DFT results

ωB97X-D3(BJ) predicts that the insertion reaction Nb(CH3)3Cl2 + SiH2 → Nb(SiH2CH3)(CH3)2Cl2 in the gas phase has a ΔS_rxn at 298 K and 1 bar of -167.4 J/(mol K) and a reaction zero-point energy change ΔE_ZPE of 22.9 kJ/mol.
ωB97X-D3(BJ) gives the gas-phase oxidative addition Ru(dmbd)(CO)2 + CH3OH → RuH(CH3O)(dmbd)(CO)2 (dmbd: 2,3-dimethylbutadiene) (remark: a species has a lower, rearranged form; the path may end in a higher isomer of the product) a ΔS_rxn at 298 K and 1 bar of -175.9 J/(mol K) and a reaction zero-point energy change ΔE_ZPE of -2.9 kJ/mol.
ωB97X-D3(BJ) gives the gas-phase ligand exchange Al(CH3CH(CH3)O)(CH3)2 + AlCl3 → Al(CH3)2Cl + Al(CH3CH(CH3)O)Cl2 a ΔS_rxn at 298 K and 1 bar of -4.2 J/(mol K) and a reaction zero-point energy change ΔE_ZPE of 0.9 kJ/mol.
ωB97X-D3(BJ) gives RhCl(CO)2 + SiH3 → Rh(CO)2 + SiH3Cl (abstraction, gas phase) a ΔS_rxn at 298 K and 1 bar of -7.9 J/(mol K) and a reaction zero-point energy change ΔE_ZPE of 6.0 kJ/mol.
ωB97X-D3(BJ) gives the gas-phase reaction HN(CH3)2 + Si(OH)3(Si(OH)3) → SiH(OH)3 + Si(OH)3(N(CH3)2) (second reactant: a molecular model of an oxygen vacancy, which is an Si-Si bond; surface modeled: silica) a ΔS_rxn at 298 K and 1 bar of 14.1 J/(mol K) and a reaction zero-point energy change ΔE_ZPE of -5.7 kJ/mol.
ωB97X-D3(BJ) predicts that the gas-phase reaction MoO2Br2 + SiH(NH2)3 → MoH(O)(OSi(NH2)3)Br2 (second reactant: a molecular model of a hydride on nitride; surface modeled: silicon nitride) (remark: the new group bends back onto the metal, which a surface may not allow) has a ΔS_rxn at 298 K and 1 bar of -186.2 J/(mol K) and a reaction zero-point energy change ΔE_ZPE of 7.8 kJ/mol.
ωB97X-D3(BJ) predicts that the gas-phase silylation Ta((CH3)3CN)(N(CH3)2)3 + Si2H6 → Ta((CH3)3CN)(N(CH3)2)2(SiH3) + SiH3N(CH3)2 has a ΔS_rxn at 298 K and 1 bar of 42.5 J/(mol K) and a reaction zero-point energy change ΔE_ZPE of 2.7 kJ/mol.
ωB97X-D3(BJ) gives the gas-phase reaction of Rh(CH2CHCH2)(CO) with CH3CH2I giving the oxidative-addition product Rh(CH2CHCH2)(C2H5)I(CO) a ΔS_rxn at 298 K and 1 bar of -182.5 J/(mol K) and a reaction zero-point energy change ΔE_ZPE of 5.9 kJ/mol.
ωB97X-D3(BJ) gives the gas-phase ligand exchange RhF6 + AlCl3 → RhClF5 + AlCl2F a ΔS_rxn at 298 K and 1 bar of 37.0 J/(mol K) and a reaction zero-point energy change ΔE_ZPE of -3.3 kJ/mol.
ωB97X-D3(BJ) gives the gas-phase reaction PtCl2(CO)2 + HI → PtClI(CO)2 + HCl a ΔS_rxn at 298 K and 1 bar of 2.8 J/(mol K) and a reaction zero-point energy change ΔE_ZPE of 1.5 kJ/mol.
ωB97X-D3(BJ) gives the gas-phase abstraction Sc(MeCp)3 + H → Sc(cyclo[C(CH2)CHCHCHCH])(MeCp)2 + H2 a ΔS_rxn at 298 K and 1 bar of 17.3 J/(mol K) and a reaction zero-point energy change ΔE_ZPE of -7.5 kJ/mol.
ωB97X-D3(BJ) predicts that the gas-phase oxidative addition Rh(MeCp) + NH3 → RhH(MeCp)(NH2) has a ΔS_rxn at 298 K and 1 bar of -163.2 J/(mol K) and a reaction zero-point energy change ΔE_ZPE of 5.0 kJ/mol.
ωB97X-D3(BJ) gives the gas-phase oxidative addition Ru(dmbd)(CO)2 + Si2H6 → Ru(SiH3)2(dmbd)(CO)2 (dmbd: 2,3-dimethylbutadiene) (remark: the bond is only partly broken in the product) a ΔS_rxn at 298 K and 1 bar of -197.2 J/(mol K) and a reaction zero-point energy change ΔE_ZPE of 15.4 kJ/mol.
ωB97X-D3(BJ) predicts that the vapor-phase ligand metathesis of TiBr4 with SiH(CH3)3 giving TiHBr3 and SiBr(CH3)3 has a ΔS_rxn at 298 K and 1 bar of 19.6 J/(mol K) and a reaction zero-point energy change ΔE_ZPE of -3.7 kJ/mol.
ωB97X-D3(BJ) gives MoO2Br2 + SiH3 → MoO2Br + SiH3Br (abstraction, gas phase) a ΔS_rxn at 298 K and 1 bar of 19.3 J/(mol K) and a reaction zero-point energy change ΔE_ZPE of 7.1 kJ/mol.
ωB97X-D3(BJ) gives the formation of RuO3(SiH2ClO)Cl from RuO4 and SiH2Cl2 via gas-phase addition (remark: a species has a lower, rearranged form) a ΔS_rxn at 298 K and 1 bar of -138.4 J/(mol K) and a reaction zero-point energy change ΔE_ZPE of 1.9 kJ/mol.
ωB97X-D3(BJ) gives the gas-phase ligand exchange HfCl4 + AlI3 → HfCl3I + AlClI2 a ΔS_rxn at 298 K and 1 bar of 20.0 J/(mol K) and a reaction zero-point energy change ΔE_ZPE of 0.2 kJ/mol.
ωB97X-D3(BJ) predicts that the homogeneous gas-phase silylation step SnCl4 + SiH2Cl2 → Sn(SiHCl2)Cl3 + HCl has a ΔS_rxn at 298 K and 1 bar of 1.2 J/(mol K) and a reaction zero-point energy change ΔE_ZPE of -5.6 kJ/mol.
ωB97X-D3(BJ) gives the gas-phase reaction SiCl(CH3)3 + Si(O)(OSiH3)2 → Si(CH3)3(OSiCl(OSiH3)2) (second reactant: a molecular model of a silanone, which is an Si=O; surface modeled: silica) a ΔS_rxn at 298 K and 1 bar of -169.4 J/(mol K) and a reaction zero-point energy change ΔE_ZPE of 6.3 kJ/mol.
ωB97X-D3(BJ) predicts that the abstraction reaction SiH4 + O → SiH3 + OH in the gas phase has a ΔS_rxn at 298 K and 1 bar of 35.0 J/(mol K) and a reaction zero-point energy change ΔE_ZPE of -4.3 kJ/mol.
ωB97X-D3(BJ) gives the gas-phase reaction HfCp2Cl2 + cyclo[OSiH2OSiH2OSiH2] → Hf(OSiH2OSiH2OSiH2Cl)Cp2Cl (second reactant: a molecular model of a siloxane ring of three Si; surface modeled: silica) a ΔS_rxn at 298 K and 1 bar of -153.5 J/(mol K) and a reaction zero-point energy change ΔE_ZPE of 0.1 kJ/mol.
ωB97X-D3(BJ) gives the vapor-phase ligand metathesis of RhF6 with AlH3 giving RhHF5 and AlH2F (remark: a species has a lower, rearranged form) a ΔS_rxn at 298 K and 1 bar of 55.1 J/(mol K) and a reaction zero-point energy change ΔE_ZPE of 3.0 kJ/mol.
ωB97X-D3(BJ) predicts that the gas-phase protolysis Co(acac)2 + N2H4 → Co(NH2NH)(acac) + Hacac (Hacac: acetylacetone (enol), acac: acetylacetonate) (remark: a ground state's spin is unsure) has a ΔS_rxn at 298 K and 1 bar of 45.2 J/(mol K) and a reaction zero-point energy change ΔE_ZPE of -3.6 kJ/mol.
ωB97X-D3(BJ) predicts that the gas-phase reaction SiHCl3 + HI → SiHCl2I + HCl has a ΔS_rxn at 298 K and 1 bar of 9.2 J/(mol K) and a reaction zero-point energy change ΔE_ZPE of 1.4 kJ/mol.